Computed values

When a recoiling Al atom in AlN [P63mc] (wurtzite structure, bonded to 4 N, 192-atom cell at 0 K, kicked along [0.78 0.11 -0.89 -1], 52° from pointing at a bonded neighbour, on a line that passes 1.0 Å from the Al atom 4.2 Å ahead, one trajectory after a recoil of 42.8 eV) is calculated with PBEsol on r2SCAN geometries (remark: not checked against measurements), the max. PE over trajectory frames (perfect lattice taken as zero) is 30.52 eV. When a Zn atom (bonded to 4 O; 3.98 Å from the defect) at interstitial H (charge -1; as H on metal; nearest metals Ga at 1.6 Å, Zn at 1.9 Å, Ga at 2.5 Å, Zn at 3.2 Å and Zn at 3.5 Å) in amorphous In-Ga-Zn oxide (In:Ga:Zn = 1:3:6) is calculated with HSE06 on r2SCAN geometries (remark: such values missed their lab check; a learned potential made the glass; usually not the lowest form at this charge; the sign means little, as η is near 1), the electric quadrupole interaction constant C_Q(⁶⁷Zn) is 14.1 MHz.